DFT results

compound; symmetry; case; functional; remark; E_vac − E_CBM [eV]; experiment
CuYCaTe3; P21/m; (010) facet, 8.4 Å film; LDA; -; 3.7; -
CdS; R3m; (11-20) facet, 4.1 Å film; PBEsol; -; 3.8; CdS (wurtzite, P63mc): electron affinity 4.73 eV
SnMgF6; R-3; (11-20) facet, 8.0 Å film; HSE06; -; 4.0; -
AgKSe; P4/nmm; (100) facet, 13.3 Å film; PBEsol+D3(BJ); -; 2.8; -
BiLi9Sb2; Immm; (001) facet, 13.9 Å film; PBEsol; -; 2.9; -
ordered Rb0.5Li0.5Cl; P4/nmm; (100) facet, 9.4 Å film; r²SCAN; -; 1.0; -
Ni3Ca2O8; C2/m; (110) facet, 10.0 Å film; r²SCAN; -; 4.9; -
SbAsTe3; Pnma; two-dimensional structure, 3 layers; rVV10; -; 4.5; -
HfLa2MgO6; -; (11-20) slab, about 11 Å thick, with S for the outermost O; PBEsol; -; 3.9; -
LuVO4; P2/c; (001) surface, 5.1 Å film; r2SCAN-L; -; 4.4; -
Pb3CdS4; Imm2; (100) surface, 10.1 Å film; PBEsol; -; 4.3; -
BiAsSe3; R3m; two-dimensional structure, 1 layer; HISS; -; 4.9; -
PrTeCl; P4/nmm; (100) facet, 4.4 Å film; r²SCAN; -; 5.2; -
TlNO2; P3121; (10-10) surface, 6.4 Å film; LDA; -; 3.6; -
Ge2Si; Cmc21; (100) surface, 11.8 Å film, hydrogen-capped; r²SCAN; -; 3.3; -
PtTl2Cl5Br; I4mm; (100) facet, 10.4 Å film; r²SCAN; -; 5.4; -
HMnCl3; P-1; two-dimensional structure, 2 layers; LDA; not the ground state; 4.8; -
Ga2BAs3; I-4m2; (100) facet, 7.5 Å film; r²SCAN; -; 4.5; -
Ga2In2BAs5; I-4m2; (100) facet, 4.0 Å film; r2SCAN+D3(BJ); -; 4.1; -
Ba4PI5; C2/m; (010) facet, 9.7 Å film; r²SCAN; -; 2.1; -
GaIn5P6; C2; (100) facet, 12.3 Å film; r²SCAN; -; 3.9; -
Cs2AgNbS4; Fddd; (010) surface, 17.6 Å film; HISS+SOC; -; 2.6; -
Sn7CdO8; Pmm2; two-dimensional structure, 2 layers; rVV10; doubtful; 4.2; -
ordered Mg0.25Cd0.75S0.25Te0.75; R3m; (11-20) facet, 8.9 Å film; r²SCAN; -; 3.8; -
TaScS4; P2/m; two-dimensional structure, 2 layers; HSE06+D3; -; 5.8; -
NbRbAsO5Cl; P4/nmm; (100) facet, 10.0 Å film; r2SCAN+D3(BJ)-ATM; -; 4.2; -
SnPb4SeTe4; R-3m; (11-20) facet, 9.0 Å film; r²SCAN; -; 3.7; -
CuThPO; P4/nmm; (100) facet, 7.7 Å film; r²SCAN; -; 3.0; -
CdNaAs; F-43m; (110) facet, 13.8 Å film; LDA; -; 3.5; -
CeBr3; P63/m; (10-10) facet, 13.8 Å film; HSE06; -; 3.4; -
Mg2TaN3; -; (100) film, about 10 Å thick ({11-20} on the underlying hexagonal axes), with Cd for the outermost Mg; vdW-DF; -; 3.3; -
TiWO4; Pmc21; (110) facet, 3.6 Å film; BLYP; -; 4.3; -